* AlCl3F(ads) → AlCl2F(ads) + Cl(ads) on Al-terminated Al3Ta(110): rev-vdW-DF2 dTS(Al-Cl), breaking bond 2.97 angstrom, magnitude of the imaginary frequency at the transition state in the rigid-slab approximation 32 cm-1, net Bader charge of the adsorbate at the transition state -1.85 e, zero-point energy correction to the forward activation energy 0.00 eV
* the reaction AlCl4* → AlCl3* + Cl* on Al-terminated θ-CuAl2(001): rev-vdW-DF2 dTS(Al-Cl), breaking bond 3.85 angstrom, magnitude of the imaginary frequency at the transition state in the rigid-slab approximation 43 cm-1, net Bader charge of the adsorbate at the transition state -1.97 e, zero-point energy correction to the forward activation energy -0.01 eV
* Al(C2H5)Cl* dissociation to Al(C2H5)* + Cl* on the Al3Sc(111) surface exposing both Al and Sc: rev-vdW-DF2 dTS(Al-Cl), breaking bond 3.11 angstrom, magnitude of the imaginary frequency at the transition state in the rigid-slab approximation 50 cm-1, net Bader charge of the adsorbate at the transition state -0.37 e, zero-point energy correction to the forward activation energy -0.01 eV
* AlCl2F(ads) → AlClF(ads) + Cl(ads) on Al-terminated Al3Ti(110): rev-vdW-DF2 dTS(Al-Cl), breaking bond 3.06 angstrom, magnitude of the imaginary frequency at the transition state in the rigid-slab approximation 77 cm-1, net Bader charge of the adsorbate at the transition state -1.45 e, zero-point energy correction to the forward activation energy -0.01 eV